According to r²SCAN+rVV10, the (111) surface of ScH3 (space group Fm-3m) has a WF of 4.42 eV.
According to r2SCAN, the (10-1) facet of MoP2 (space group C2/m, No. 12) has a WF of 5.21 eV.
At the PBE level, the (010) facet of PtAl (space group Cmcm, No. 63) shows a WF of 4.73 eV.
At the r²SCAN+rVV10 level, the (111) facet of La2SnSb3 (space group P-4m2, No. 115) shows a WF of 3.91 eV.